compound; space group; functional; remark; direct optical absorption onset E_onset at 1 μm⁻¹ [eV]; theoretical absorption edge offset above Eg [eV]; direct optical absorption onset E_onset at 10 μm⁻¹ [eV]; linear absorption coefficient (direct transitions, 589 nm) [per μm]; ideal PCE at 0.5 μm absorber thickness (direct transitions only) [%]
F2K2O2; P2_1/c, no. 14; r²SCAN shifted to the HSE06 gap; -; 4.10; 0.25; 9.20; 0.00; 0.0
praseodymium oxide iodide; P4/nmm, no. 129; r²SCAN+rVV10 shifted to the HSE06 gap; 4f levels left out; 5.20; 0.52; 5.27; 0.00; 0.0
KAsF6; R-3m; r²SCAN shifted to the HSE06 gap; -; 8.69; 0.73; 9.06; 0.00; 0.0
C4H3FN2O2; P21/c; r²SCAN+rVV10 shifted to the HSE06 gap; -; 4.50; 0.09; 4.56; 0.00; 0.0
Cl7Cs3Pa; Cm, no. 8; r²SCAN+rVV10 shifted to the HSE06 gap; -; 4.91; 1.62; 6.02; 0.00; 0.2
TaPCl10; P-1; r²SCAN+rVV10 shifted to the HSE06 gap; -; 4.08; 0.18; 4.38; 0.00; 0.0
Fr2Np2O7; C2/m, no. 12; r²SCAN shifted to the HSE06 gap; -; 3.47; 0.33; 4.11; 0.00; 1.1
magnesium rubidium phosphate; Pnma, no. 62; r²SCAN shifted to the HSE06 gap; -; 7.60; 1.60; 8.11; 0.00; 0.0
BiNpO6Sr; P-31c, no. 163; r²SCAN shifted to the HSE06 gap; -; 3.01; 0.13; 3.77; 0.00; 2.9
BCaO5Ta; C2/c, no. 15; r²SCAN shifted to the HSE06 gap; -; 5.15; 0.23; 5.66; 0.00; 0.0
B5Be2O11Y; Pna2_1, no. 33; r²SCAN shifted to the HSE06 gap; -; 7.70; 0.45; 8.48; 0.00; 0.0
Al2Au2SSe3; C2, no. 5; r²SCAN shifted to the HSE06 gap; -; 3.13; 0.41; 3.49; 0.00; 3.1
C16H12N2O8Zn; Fdd2; r²SCAN+rVV10 shifted to the HSE06 gap; -; 4.23; 0.05; 4.35; 0.00; 0.0
Cl4GaZn; P-1, no. 2; r²SCAN+rVV10 shifted to the HSE06 gap; -; 4.39; 0.14; 4.99; 0.00; 0.0
Bi5FO7; P-1, no. 2; r²SCAN+rVV10 shifted to the HSE06 gap; -; 3.96; 0.28; 4.15; 0.00; 0.1
CoF5Mg; P2_1/c, no. 14; r²SCAN+U shifted to the HSE06 gap; -; 4.12; 0.04; 4.72; 0.00; 0.0
ZnNi3(P2O7)2; P21/c; r²SCAN+U shifted to the HSE06 gap; -; 5.36; 0.06; 6.45; 0.00; 0.0
BaCl5Gd; C2/c, no. 15; r²SCAN+rVV10 shifted to the HSE06 gap; -; 5.40; 0.17; 7.19; 0.00; 0.0
MnO6PaPb; C2, no. 5; r²SCAN shifted to the HSE06 gap; -; 3.05; 0.27; 4.31; 0.00; 3.2
Ag2F14MgZr2; C2/m, no. 12; r²SCAN shifted to the HSE06 gap; -; 3.06; 0.07; 3.23; 0.00; 3.8
Cl5CoCs3; I4/mcm, no. 140; r²SCAN+U+rVV10 shifted to the HSE06 gap; -; 4.74; 0.10; 5.87; 0.00; 0.0
copper iodate; P2_1, no. 4; r²SCAN shifted to the HSE06 gap; -; 3.75; 0.02; 4.16; 0.00; 0.4
C22H30CoN12O8; P-1, no. 2; r²SCAN+rVV10 shifted to the HSE06 gap; -; 4.80; 0.63; 6.03; 0.00; 0.0
La10MgO30Ti7; P3, no. 143; r²SCAN shifted to the HSE06 gap; -; 4.49; 0.68; 4.85; 0.00; 0.0